At the HSE06//r2SCAN+rVV10 level, an individual Re atom on an uncovered MgO(100) substrate (remark: the same calculation in r2SCAN+rVV10 missed its lab check on barriers; assumes that the spin changes freely along the path) shows an Ea for hopping along the fast-diffusion direction of 0.324 eV.
According to RPBE, an individual C atom on an uncovered NiAl(110) substrate (remark: the same calculation in r2SCAN+rVV10 missed its lab check on barriers) has an Ea for hopping along the fast-diffusion direction of 1.676 eV.
At the RPBE level, W/Pd(2 ML)/Cu(100) (single adatom, pseudomorphic film) (remark: not checked against measurements; the adatom is metastable, as it's lower once it enters or rearranges the surface; it may sink or react before it hops; the adatom is partly embedded, or the surface buckles under it; the added element's arrangement is assumed) shows an Ea for hopping along the fast-diffusion direction of 0.678 eV.
According to RPBE, an isolated Mo adatom on a pseudomorphic Ru monolayer on Pt(111) (remark: not checked against measurements; the added element's arrangement is assumed) has an Ea for hopping along the fast-diffusion direction of 0.357 eV and an exchange diffusion barrier with a surface atom of 0.604 eV.